## potassium barium gold antimonide (KBaAu<sub>2</sub>Sb<sub>2</sub>) in P-3m1, neutral Au vacancy, Au-rich growth conditions
r²SCAN results
formation energy: 1.3 eV

## TiLaO<sub>2</sub>N in I2<sub>1</sub>2<sub>1</sub>2<sub>1</sub>
r²SCANh results
net spin moment: 0.0 μ_B/atom

## zinc-blende BeS
G0W0@r²SCAN results
one-shot GW band gap: 4.87 eV
measured: band gap = 5.5 eV

## silver mercury gallium sulfide (AgHg<sub>2</sub>GaS<sub>4</sub>) in I-42m
r²SCAN+rVV10 results
crystallographic density D<sub>x</sub>: 6.29 g/cm3
energy relative to the most stable decomposition products: 24 meV per atom
atomization energy per atom: 2.91 eV per atom

## sodium palladium oxide (Na<sub>2</sub>PdO<sub>2</sub>) in Immm
r²SCAN results
volume per atom: 13 Å3/atom

## NiCu2Zn in P4/mmm, (001) surface, no spin
r²SCAN results
γ<sub>surf</sub>: 1.8 J/m2

## hafnium oxide (HfO<sub>2</sub>) in Pbcn
HSE06 results
theoretical band gap: 6.4 eV
measured: HfO2 (phase not stated): band gap = 6.0 eV (gate oxide)

## In<sub>2</sub>GeTe in I-42d
r²SCAN+rVV10 results
ΔE<sub>f</sub>: -0.2 eV per atom

## Ca-Mg-Au compound CaMgAu<sub>5</sub> in I-4m2
r²SCAN results
volume per atom: 19 Å3/atom

## Pd-Au compound Pd<sub>4</sub>Au in I4/m, (121) facet
RPBE results
remark: on (121), next to Pd
RPBE activation energy for H<sub>2</sub>O dissociation from the gas phase: 1.10 eV
RPBE energy of the H<sub>2</sub>O dissociation transition state relative to the gas-phase molecule and clean surface: 1.10 eV
RPBE dissociative adsorption energy of H<sub>2</sub>O (adjacent fragments): 0.54 eV

## Li-Rh-Bi compound LiRh<sub>2</sub>Bi in Fm-3m, (110) facet
the study of adsorption in HSE06+D4 (starting from r²SCAN's structures) results
HSE06+D4 adsorption energy of hydrogen: -1.08 eV
energy of adsorption of CO from the D4-corrected HSE06 hybrid functional: -2.58 eV
E<sub>ads</sub>(H) − E<sub>ads</sub>(CO) (HSE06+D4): 1.50 eV

## lithium niobium oxide (Li<sub>6</sub>Nb<sub>2</sub>O<sub>7</sub>) in P-1
r²SCAN results
theoretical band gap: 0.4 eV

## Nb-Mn-Fe compound Nb<sub>2</sub>MnFe<sub>3</sub> in P6<sub>3</sub>/mmc, neutral Mn vacancy, Mn-rich growth conditions
r²SCAN results
formation energy: 2.2 eV

## ZnSnB<sub>2</sub>O<sub>6</sub> in R-3
HSE06 results
theoretical band gap: 5.1 eV

## SrAuIn in Pnma, neutral Sr vacancy, Sr-rich
r²SCAN results
formation energy: 2.4 eV

## Heusler InCu<sub>2</sub>Ce
r²SCAN results
ΔE<sub>f</sub>: -0.3 eV per atom

## BiTe2 in C2/m
r²SCAN+rVV10 results
net spin moment: 0.0 μ_B/atom

## TlAgCdTe3 in Cm, (100) surface
r²SCAN+rVV10 results
γ<sub>surf</sub>: 0.4 J/m2

## indium aluminum nitride (In<sub>2</sub>AlN<sub>3</sub>) in Cmc2<sub>1</sub>, Pd at the Al position
r²SCAN, against HSE06's band edges results
donor transition level below the conduction band minimum: 0.86 eV
ionization energy of the deepest defect level, measured from the nearer band edge: 0.86 eV

## titanium tin oxide (Ti<sub>2</sub>SnO<sub>6</sub>) in P4<sub>2</sub>/mnm
r²SCAN results
average surface energy γ<sub>avg</sub> of the Wulff particle: 0.942 J/m2
area fraction of the dominant facet family in the Wulff shape: 66 %
Wulff shape flatness: 1
particle elongation (Gibbs–Wulff construction): 1.75
equilibrium morphology sphericity: 0.85
formation energy ΔE<sub>f</sub> for a 5 nm crystallite: -2.721 eV per atom

## Zn<sub>7</sub>Cd<sub>16</sub>MgSe<sub>16</sub>S<sub>8</sub> in Pm
HSEsol results
theoretical energy gap including spin-orbit interaction: 1.89 eV
crystallographic density D<sub>x</sub>: 5.28 g/cm3
energy relative to the most stable decomposition products: 26 meV per atom

## BeSiAsP in Cc, (010) facet
the study of adsorption in HSE06 (starting from r²SCAN's structures) results
HSE06-calculated oxygen adsorption energy ΔE_O: 0.20 eV
HSE06-calculated sulfur adsorption energy ΔE_S: -0.13 eV
oxygen adsorption energy minus sulfur adsorption energy with the HSE06 hybrid functional: 0.34 eV

## mercury tin arsenide (HgSn<sub>2</sub>As<sub>2</sub>) in R-3m, (10-11) facet
r²SCAN+rVV10 results
remark: perhaps lowered by a distortion
γ<sub>surf</sub>: 0.5 J/m2

## copper gallium aluminum selenide (Cu<sub>2</sub>GaAlSe<sub>4</sub>) in I-4, (100) facet
r²SCAN+rVV10 results
γ<sub>surf</sub>: 1.0 J/m2